Calculated properties

* a-GeTeSe (atomic ratio Ge:Te:Se = 30:22:48): r2SCAN with HSE06's shift (remark: a learned potential made the glass) refractive index at 1550 nm 2.882
* a-Bi–Ba–O (28 at.% Bi, 15.1 at.% Ba and 57 at.% O): r2SCAN with HSE06's shift (remark: a learned potential made the glass) computed Tauc gap 3.01 eV, refractive index at 633 nm 2.142
* a-GeSiSe (atomic ratio Ge:Si:Se = 33:17:50): r2SCAN meta-GGA (remark: a learned potential made the glass) static dielectric constant 13.0
* a-InGeSe3: r2SCAN meta-GGA (remark: a learned potential made the glass) static dielectric constant 15.0
* a-AgGeTeSe (atomic ratio Ag:Ge:Te:Se = 10:26:27:37): r2SCAN meta-GGA (remark: a learned potential made the glass) static dielectric constant 19.7
* a-SiSbSe (atomic ratio Si:Sb:Se = 14:14:72): a learned potential density 4.125 g/cm³, number density 31.92 atoms/nm³
* a-SiTe (atomic ratio Si:Te = 17:83): r2SCAN+rVV10 (remark: a learned potential made the glass) density 5.056 g/cm³, Young's modulus 16.8 GPa, mean coordination 2.41, mean bond length 2.661 Å, formation energy 0.0630 eV/atom
* a-Si–Mg–Al–Ti–O–N (15.4 at.% Si, 14.9 at.% Mg, 11 at.% Al, 2.6 at.% Ti, 33.7 at.% O and 22.4 at.% N): r2SCAN meta-GGA (remark: a learned potential made the glass) formation energy -2.202 eV/atom